DFT results

## La6 O12 Sb4 Se3 (space group Fd-3m)
r2SCAN shifted to the HSE06 gap results
refractive index in the long-wavelength limit: 2.48
high-frequency dielectric constant: 6.17
optical constant n at 589 nm: 2.79
optical absorption edge at 1 μm⁻¹ (direct transitions only): 1.95 eV
theoretical energy difference ΔE (absorption onset minus band gap): 0.19 eV
optical absorption edge at 10 μm⁻¹ (direct transitions only): 2.83 eV

## Ca2 La1 Li1 Se4 (space group P2/m)
r2SCAN+rVV10 shifted to the HSE06 gap results
refractive index in the long-wavelength limit: 2.36
high-frequency dielectric constant: 5.58
optical constant n at 589 nm: 2.52
long-wavelength refractive-index anisotropy: 0.064
Δn at 589 nm: 0.073
optical absorption edge at 1 μm⁻¹ (direct transitions only): 3.11 eV

## Ag1 Cl8 Cs1 Ga2 (space group P-3)
r2SCAN+rVV10 shifted to the HSE06 gap results
refractive index in the long-wavelength limit: 1.74
high-frequency dielectric constant: 3.04
optical constant n at 589 nm: 1.77
long-wavelength refractive-index anisotropy: 0.009
Δn at 589 nm: 0.010
Abbe number: 42

## Ge1 Hg1 S1 (space group P3m1)
r2SCAN+rVV10 shifted to the HSE06 gap results
refractive index in the long-wavelength limit: 3.42
high-frequency dielectric constant: 11.7
optical constant n at 589 nm: 3.89
long-wavelength refractive-index anisotropy: 0.272
Δn at 589 nm: 0.413
optical absorption edge at 1 μm⁻¹ (direct transitions only): 1.74 eV

## Bi1 K3 P2 S8 (space group P212121)
r2SCAN+rVV10 shifted to the HSE06 gap results
refractive index in the long-wavelength limit: 2.23
high-frequency dielectric constant: 4.99
optical constant n at 589 nm: 2.36
long-wavelength refractive-index anisotropy: 0.067
Δn at 589 nm: 0.092
Abbe number: 13

## Ba1 Ce1 F8 Na2 (space group I-4m2)
r2SCAN shifted to the HSE06 gap results
refractive index in the long-wavelength limit: 1.54
high-frequency dielectric constant: 2.36
optical constant n at 589 nm: 1.56
long-wavelength refractive-index anisotropy: 0.007
Δn at 589 nm: 0.008
Abbe number: 34

## Ga1 H8 Li1 N4 (space group P21/c)
r2SCAN+rVV10 shifted to the HSE06 gap results
refractive index in the long-wavelength limit: 1.63
high-frequency dielectric constant: 2.66
optical constant n at 589 nm: 1.65
long-wavelength refractive-index anisotropy: 0.030
Δn at 589 nm: 0.035
Abbe number: 46

## Cu1 Ga1 Mn1 S3 (space group Cm)
r2SCAN shifted to the HSE06 gap results
refractive index in the long-wavelength limit: 2.53
high-frequency dielectric constant: 6.41
optical constant n at 589 nm: 2.80
long-wavelength refractive-index anisotropy: 0.057
Δn at 589 nm: 0.061
optical absorption edge at 1 μm⁻¹ (direct transitions only): 2.24 eV

## Br8 Cd2 Pd1 (space group C2/m)
r2SCAN+rVV10 shifted to the HSE06 gap results
refractive index in the long-wavelength limit: 2.67
high-frequency dielectric constant: 7.12
optical constant n at 589 nm: 3.89
long-wavelength refractive-index anisotropy: 0.645
Δn at 589 nm: 1.919
optical absorption edge at 1 μm⁻¹ (direct transitions only): 1.74 eV

## Na2 Se2 (space group P63/mmc)
r2SCAN+rVV10 shifted to the HSE06 gap results
refractive index in the long-wavelength limit: 2.24
high-frequency dielectric constant: 5.00
optical constant n at 589 nm: 2.37
long-wavelength refractive-index anisotropy: 0.592
Δn at 589 nm: 1.062
optical absorption edge at 1 μm⁻¹ (direct transitions only): 1.43 eV

## C5H8N2O4S (space group P21/c)
r2SCAN+rVV10 shifted to the HSE06 gap results
refractive index in the long-wavelength limit: 1.71
high-frequency dielectric constant: 2.92
optical constant n at 589 nm: 1.75
long-wavelength refractive-index anisotropy: 0.355
Δn at 589 nm: 0.408
Abbe number: 25

## As2 Pt1 Rb2 S6 (space group P-3)
r2SCAN+rVV10 shifted to the HSE06 gap results
refractive index in the long-wavelength limit: 2.59
high-frequency dielectric constant: 6.71
optical constant n at 589 nm: 3.00
long-wavelength refractive-index anisotropy: 0.357
Δn at 589 nm: 0.616
optical absorption edge at 1 μm⁻¹ (direct transitions only): 2.17 eV

## Cl6 In1 Np1 Tl1 (space group P42nm)
r2SCAN+rVV10 shifted to the HSE06 gap results
refractive index in the long-wavelength limit: 1.90
high-frequency dielectric constant: 3.60
optical constant n at 589 nm: 2.07
long-wavelength refractive-index anisotropy: 0.029
Δn at 589 nm: 0.049
optical absorption edge at 1 μm⁻¹ (direct transitions only): 2.21 eV

## CaCu2F9 (space group P321)
r2SCAN shifted to the HSE06 gap results
refractive index in the long-wavelength limit: 2.67
high-frequency dielectric constant: 7.15
optical constant n at 589 nm: 1.94
long-wavelength refractive-index anisotropy: 1.314
Δn at 589 nm: 0.736
optical absorption edge at 1 μm⁻¹ (direct transitions only): 0.82 eV

## CeH2Cl6 (space group C2/c)
r2SCAN+rVV10 shifted to the HSE06 gap results
refractive index in the long-wavelength limit: 1.86
high-frequency dielectric constant: 3.47
optical constant n at 589 nm: 1.98
long-wavelength refractive-index anisotropy: 0.120
Δn at 589 nm: 0.163
optical absorption edge at 1 μm⁻¹ (direct transitions only): 2.74 eV

## Ca1 Lu2 O4 (space group Cmcm)
r2SCAN shifted to the HSE06 gap results
refractive index in the long-wavelength limit: 1.94
high-frequency dielectric constant: 3.75
optical constant n at 589 nm: 1.97
long-wavelength refractive-index anisotropy: 0.067
Δn at 589 nm: 0.074
Abbe number: 46

## Cs3PuBr7 (space group Cm)
r2SCAN+rVV10 shifted to the HSE06 gap results
refractive index in the long-wavelength limit: 1.81
high-frequency dielectric constant: 3.29
optical constant n at 589 nm: 1.98
long-wavelength refractive-index anisotropy: 0.051
Δn at 589 nm: 0.179
optical absorption edge at 1 μm⁻¹ (direct transitions only): 1.81 eV

## Cl6 In1 Na2 Tb1 (space group R3)
r2SCAN+rVV10 shifted to the HSE06 gap results
refractive index in the long-wavelength limit: 1.79
high-frequency dielectric constant: 3.20
optical constant n at 589 nm: 1.83
long-wavelength refractive-index anisotropy: 0.011
Δn at 589 nm: 0.009
Abbe number: 23

## RbYbI3 (space group Pnma)
r2SCAN shifted to the HSE06 gap + spin-orbit coupling results
refractive index in the long-wavelength limit: 1.87
high-frequency dielectric constant: 3.51
optical constant n at 589 nm: 1.94
long-wavelength refractive-index anisotropy: 0.052
Δn at 589 nm: 0.107
optical absorption edge at 1 μm⁻¹ (direct transitions only): 2.61 eV

## C4 Co1 Hg1 N4 Se4 (space group I-4)
r2SCAN shifted to the HSE06 gap results
refractive index in the long-wavelength limit: 2.03
high-frequency dielectric constant: 4.12
optical constant n at 589 nm: 2.13
long-wavelength refractive-index anisotropy: 0.129
Δn at 589 nm: 0.168
Abbe number: 12

## CuAuSeS3 (space group P21/m)
r2SCAN shifted to the HSE06 gap results
refractive index in the long-wavelength limit: 3.40
high-frequency dielectric constant: 11.6
optical constant n at 589 nm: 4.57
long-wavelength refractive-index anisotropy: 0.446
Δn at 589 nm: 1.416
optical absorption edge at 1 μm⁻¹ (direct transitions only): 1.56 eV

## B1 Ni2 O6 V1 (space group Pnma)
r2SCAN+U shifted to the HSE06 gap results
refractive index in the long-wavelength limit: 2.33
high-frequency dielectric constant: 5.41
optical constant n at 589 nm: 2.48
long-wavelength refractive-index anisotropy: 0.219
Δn at 589 nm: 0.273
Abbe number: 9.2

## marcasite RuP2
r2SCAN shifted to the HSE06 gap results
refractive index in the long-wavelength limit: 3.90
high-frequency dielectric constant: 15.2
optical constant n at 589 nm: 4.72
long-wavelength refractive-index anisotropy: 0.371
Δn at 589 nm: 0.804
optical absorption edge at 1 μm⁻¹ (direct transitions only): 1.79 eV

## Ba3 Ir1 O9 Tb2 (space group P-3m1)
r2SCAN shifted to the HSE06 gap results
refractive index in the long-wavelength limit: 2.26
high-frequency dielectric constant: 5.10
optical constant n at 589 nm: 2.69
long-wavelength refractive-index anisotropy: 0.065
Δn at 589 nm: 0.404
optical absorption edge at 1 μm⁻¹ (direct transitions only): 2.19 eV